Task: estimate the r²SCAN result for a neutral Sn-on-Cu antisite in CuAlSnSe4 (Imma) (28-atom cell).
Answer: average outward breathing displacement of the defect's nearest neighbours 0.162 Å and greatest distance moved by any host atom 0.230 Å

Q: What does r²SCAN give for a neutral strontium-on-lanthanum antisite (site 2 of 3) in SrLa₅In₆ (Immm) (calculated in a cell of 24 atoms)?
A: The average outward breathing displacement of the defect's nearest neighbours is 0.059 Å and the greatest distance moved by any host atom is 0.093 Å.

Q: What does GGA-PBEsol give for a neutral Li vacancy (site 1 of 2) in Li3UO4 (I4/mmm) (40-atom cell)?
A: The average outward breathing displacement of the defect's nearest neighbours is 0.127 Å and the greatest distance moved by any host atom is 0.165 Å.

Q: What does GGA-PBEsol give for the neutral nickel vacancy in EuNiGe₃ (I4mm) (calculated in a cell of 25 atoms)?
A: The average outward breathing displacement of the defect's nearest neighbours is -0.132 Å and the greatest distance moved by any host atom is 0.162 Å.

Task: estimate the r²SCAN result for the neutral phosphorus vacancy (site 3 of 3) in GaAlNP (Cm) (calculated in a cell of 36 atoms).
Answer: average outward breathing displacement of the defect's nearest neighbours -0.138 Å and greatest distance moved by any host atom 0.335 Å

Q: What does r²SCAN give for the neutral molybdenum vacancy in MoRh₇ (Fm-3m) (calculated in a cell of 32 atoms)?
A: The average outward breathing displacement of the defect's nearest neighbours is 0.016 Å and the greatest distance moved by any host atom is 0.016 Å.

Q: What does r²SCAN give for a neutral yttrium-on-gold antisite (site 2 of 2) in YPtAu₂ (I-4m2) (calculated in a cell of 36 atoms)?
A: The average outward breathing displacement of the defect's nearest neighbours is 0.037 Å and the greatest distance moved by any host atom is 0.162 Å.

Q: What does HSE give for the neutral oxygen vacancy (site 2 of 4) in La₂TaNbO₈ (C2) (calculated in a cell of 24 atoms)?
A: The average outward breathing displacement of the defect's nearest neighbours is 0.022 Å and the greatest distance moved by any host atom is 0.147 Å.